DFT results

With r2SCAN with HSE06 band edges, we obtain for amorphous Al2O3 covered by crystalline Zr3Hf (remark: a learned potential made the glass; doubtful) a p-SBH of 4.669 eV.
With r2SCAN with HSE06 band edges, we obtain for amorphous HfO2 covered by HfNb (remark: a learned potential made the glass; doubtful) a p-SBH of 4.30 eV.
Calculations on amorphous Al2O3 covered by largely disordered CuSr with r2SCAN with HSE06 band edges (remark: a learned potential made the glass; doubtful) yield a p-SBH of 5.121 eV.
With r2SCAN with HSE06 band edges, we obtain for amorphous ZrO2 covered by crystalline Mo3AlN4, with 4.5 interfacial O atoms per nm² (remark: a learned potential made the glass; doubtful) a p-SBH of 3.139 eV.
With r2SCAN with HSE06 band edges, we obtain for Ru3Lu on amorphous ZrO2 (remark: a learned potential made the glass; doubtful) a p-SBH of 3.883 eV.
Calculations on amorphous Nb0.6Ti0.4O2.3 on 4H-SiC with r2SCAN with hybrid band edges (remark: a learned potential made the glass) yield a VBO (barrier for holes from 4H-SiC into Nb0.6Ti0.4O2.3) of 2.153 eV.
Calculations on amorphous Al2O3 covered by largely disordered Sc3Ti, with 2 interfacial O atoms per nm² with r2SCAN with HSE06 band edges (remark: a learned potential made the glass; doubtful) yield a p-SBH of 5.162 eV.
With r2SCAN with HSE06 band edges, we obtain for amorphous HfO2 covered by crystalline Nb3ScN4, with 7 interfacial O atoms per nm² (remark: a learned potential made the glass; doubtful) a p-SBH of 2.687 eV.
With r2SCAN with HSE06 band edges, we obtain for amorphous ZrO2 covered by crystalline TiN, with 2 interfacial O atoms per nm² (remark: a learned potential made the glass; doubtful) a p-SBH of 3.734 eV.
With r2SCAN with hybrid band edges, we obtain for amorphous Dy0.6In0.4O1.5 on a 4H-SiC substrate (remark: a learned potential made the glass; 4f levels left out) a VBO (barrier for holes from 4H-SiC into Dy0.6In0.4O1.5) of 1.953 eV.
Calculations on amorphous HfO2 covered by crystalline Rh3Ir, with 7 interfacial O atoms per nm² with r2SCAN with HSE06 band edges (remark: a learned potential made the glass; doubtful) yield a p-SBH of 1.916 eV.
With r2SCAN+rVV10 with HSE06 band edges, we obtain for Pm-3m NiAl(110) on Fm-3m PbF2(110) (remark: this method failed a lab check: a barrier's change between two metals on one substrate) a p-SBH of 3.86 eV.
With r2SCAN with HSE06 band edges, we obtain for amorphous HfSiO4 covered by crystalline Mo3Al, with 2 interfacial O atoms per nm² (remark: a learned potential made the glass; doubtful) a p-SBH of 4.229 eV.
With r2SCAN with HSE06 band edges, we obtain for Pb on amorphous Al2O3 (remark: a learned potential made the glass; doubtful) a p-SBH of 4.211 eV.
With r2SCAN with HSE06 band edges, we obtain for amorphous Al2O3 covered by crystalline Nb3WC4, with 7 interfacial O atoms per nm² (remark: a learned potential made the glass; doubtful) a p-SBH of 3.704 eV.
Calculations on amorphous HfO2 covered by Sc3Pt with r2SCAN with HSE06 band edges (remark: a learned potential made the glass; doubtful) yield a p-SBH of 4.543 eV.
With r2SCAN with HSE06 band edges, we obtain for amorphous HfO2 covered by crystalline TiAlN2, with 4.5 interfacial O atoms per nm² (remark: a learned potential made the glass; doubtful) a p-SBH of 3.251 eV.
Calculations on amorphous Ta0.8Ge0.2O2.4 on a 4H-SiC substrate with r2SCAN with hybrid band edges (remark: a learned potential made the glass) yield a VBO (barrier for holes from 4H-SiC into Ta0.8Ge0.2O2.4) of 2.222 eV.
Calculations on amorphous Al2O3 covered by crystalline MoNbN2, with 7 interfacial O atoms per nm² with r2SCAN with HSE06 band edges (remark: a learned potential made the glass; doubtful) yield a p-SBH of 2.503 eV.
With r2SCAN with HSE06 band edges, we obtain for amorphous ZrO2 covered by largely disordered Zn, with 4.5 interfacial O atoms per nm² (remark: a learned potential made the glass; doubtful) a p-SBH of 3.568 eV.
Calculations on amorphous Al2O3 covered by Ti3Nb with r2SCAN with HSE06 band edges (remark: a learned potential made the glass; doubtful) yield a p-SBH of 4.615 eV.
With r2SCAN+rVV10 with HSE06 band edges, we obtain for monolayer PbI2 on Nb(100) (remark: the sheet didn't stay whole; this method failed a lab check: a barrier's change between two contacts, against spectra) a p-SBH of 1.58 eV.
Calculations on amorphous HfSiO4 covered by IrNi with r2SCAN with HSE06 band edges (remark: a learned potential made the glass; doubtful) yield a p-SBH of 3.867 eV.
With r2SCAN with hybrid band edges, we obtain for amorphous Hf0.6Y0.4O1.8 on a GaN substrate (remark: a learned potential made the glass) a VBO (barrier for holes from GaN into Hf0.6Y0.4O1.8) of 1.42 eV.